- V6PtIn (space group Pm-3): r2SCAN meta-GGA unscreened Drude plasma frequency ħω_p 2.10 eV, ħω of the lowest plasmon 17.70 eV, LSPR quality factor −ε′/ε″ (λ = 633 nm) 0.04, percentage of solar radiation absorbed by an opaque slab 37 %, visible light transmission (VLT) through a 10 nm film 14 %, mean imaginary part of the interband dielectric function from 800 to 2500 nm 54
- Ba2Pd4Sn3 (space group Cmce): r2SCAN meta-GGA V/N 23.3 Å³/atom
- Cu3MgMn4O12 (space group Im-3): r2SCAN+U minimum manganese–oxygen bond distance d_min 1.89 Å, minimum copper–oxygen bond distance d_min 1.93 Å, minimum magnesium–oxygen bond distance d_min 2.49 Å
- SrRhIrP2 (space group I-4m2): r2SCAN meta-GGA Sr 4d contribution to N(EF) in states per eV per Sr atom 0.41, Rh 4d contribution to N(EF) in states per eV per Rh atom 0.32, Ir 5d contribution to N(EF) in states per eV per Ir atom 0.33, P 3p contribution to N(EF) in states per eV per P atom 0.29
- V3NiIr2Ga2Al (space group Amm2): r2SCAN meta-GGA minimum nickel–aluminum bond distance d_min 2.42 Å, minimum nickel–gallium bond distance d_min 2.43 Å, minimum iridium–aluminum bond distance d_min 2.56 Å, minimum vanadium–nickel bond distance d_min 2.60 Å, minimum vanadium–iridium bond distance d_min 2.63 Å
- LaBiO2S (space group P21/m): r2SCAN meta-GGA n(Bi 6p) per atom summed over filled states 1.5, occupied Bi 6p band center relative to the valence band maximum -3.70 eV, n(O 2p) per atom summed over filled states 4.9, occupied O 2p band center relative to the valence band maximum -2.93 eV, n(S 3p) per atom summed over filled states 4.8, occupied S 3p band center relative to the valence band maximum -0.90 eV
- CoAgZn2 (space group P4/mmm): r2SCAN meta-GGA interband ε2 at 3 eV 9.0, interband ε2 at 5 eV 8.0
- Mn2Rh3Si (space group Cmmm): r2SCAN meta-GGA minimum rhodium–silicon bond distance d_min 2.50 Å, minimum manganese–rhodium bond distance d_min 2.56 Å
- PtGaTe4 (space group C2/m): r2SCAN+rVV10 formation enthalpy -0.30 eV per atom
- Mg2CoTa2O8 (space group C2/c): r2SCAN+U single-crystal elastic constant C44 82.8 GPa, single-crystal elastic constant C55 62.0 GPa, single-crystal elastic constant C66 58.0 GPa, single-crystal elastic constant C15 17.5 GPa, single-crystal elastic constant C25 7.3 GPa, single-crystal elastic constant C35 27.1 GPa
- Y2RuRhGe2 (space group Pmc21): r2SCAN meta-GGA computed energy band gap 0.00 eV
- ScZn4Al (space group C2/m): r2SCAN meta-GGA mean Bader atomic volume of scandium 11.2 Å3, mean Bader atomic volume of zinc 17.2 Å3, mean Bader atomic volume of aluminum 14.8 Å3
- Pb(N3)Br (space group Pnma): r2SCAN shifted to the HSE06 gap E_onset (direct absorption, α = 1/μm) 3.85 eV, computed energy difference ΔE (absorption onset minus band gap) 0.34 eV, E_onset (direct absorption, α = 10/μm) 3.97 eV, α at 589 nm (direct transitions only) 0.00 per μm, theoretical maximum power conversion efficiency of a 0.5 μm thick solar cell from direct absorption 0.1 %
- Zn3PAt3 (space group Pm): r2SCAN+rVV10 electric field gradient (EFG) Vzz at phosphorus nuclei -0.51 ×10²¹ V/m², quadrupole asymmetry parameter for phosphorus 0.91
- Rh6In2C (space group Fm-3m): r2SCAN meta-GGA R(450 nm) 57 %, R(550 nm) 67 %, R(633 nm) 64 %, R(650 nm) 64 %
- Ag2MnGeS4 (space group I-4): r2SCAN meta-GGA pressure derivative of the band gap 25.6 meV/GPa, computed volumetric deformation potential of the energy gap -1.57 eV, computed direct-gap volume deformation potential aV -1.56 eV, logarithmic volume derivative of the magnetic moment 0.08, bulk modulus under hydrostatic loading 61.6 GPa
- CaAgAu (space group Pnma): r2SCAN meta-GGA unscreened Drude plasma frequency ħω_p 4.39 eV, minimum unscreened ħω_p over polarizations 4.15 eV, ħω of the lowest plasmon 8.74 eV, LSPR quality factor −ε′/ε″ (λ = 633 nm) 0.42, percentage of solar radiation absorbed by an opaque slab 36 %, visible light transmission (VLT) through a 10 nm film 31 %
- Ru2ZrGe (space group Fm-3m): r2SCAN meta-GGA K0 223 GPa
- VPd2Pt8 (space group C2/m): r2SCAN meta-GGA bulk resistivity times mean free path along the axis where the product is largest 14.0 ×10⁻¹⁶ Ω m², transport spin polarization Pt 3 %
- VPd8Cu2 (space group C2/m): r2SCAN meta-GGA avg. Bader charge (V) 1.32 e, avg. Bader charge (Pd) -0.23 e, avg. Bader charge (Cu) 0.26 e
- Sc6In2O (space group Fm-3m): r2SCAN meta-GGA single-crystal elastic constant C11 120 GPa, single-crystal elastic constant C12 63.0 GPa, single-crystal elastic constant C44 57.1 GPa
- CsKFe2Br8 (space group P-1): HSE06 hybrid DFT computed minimum direct band gap 3.04 eV
- Rh2CoGa (space group P4/mmm): r2SCAN meta-GGA mean Bader atomic volume of rhodium 16.0 Å3, mean Bader atomic volume of cobalt 10.3 Å3, mean Bader atomic volume of gallium 10.8 Å3
- CaNiGa (space group P4/nmm): r2SCAN meta-GGA avg. Bader charge (Ca) 1.34 e, avg. Bader charge (Ni) -0.60 e, avg. Bader charge (Ga) -0.74 e